Task: estimate the r2SCAN result for Pt2SnSe3 (P-3m1).
Answer: states at the Fermi level 0.49 per eV per atom

Q: What does r2SCAN+U give for BaNi(PO₄)₂ (P-3, No. 147)?
A: The electrons per atom (filled shells, O 2p) is 5.0 and the band centre from the valence band top (filled shells, O 2p) is -2.56 eV.

Task: estimate the r2SCAN+rVV10 shifted to the HSE06 gap result for Tl₂POF₅ (I4mm, No. 107).
Answer: refractive index at long wavelengths 1.73, electronic permittivity 2.98, refractive index at 589 nm 1.76, birefringence at long wavelengths 0.046, birefringence at 589 nm 0.055 and Abbe number 35

Task: estimate the r2SCAN result for CaCu₄Sn₂ (I4/mcm, No. 140).
Answer: resistivity times mean free path along worst axis 18.1 ×10⁻¹⁶ Ω m²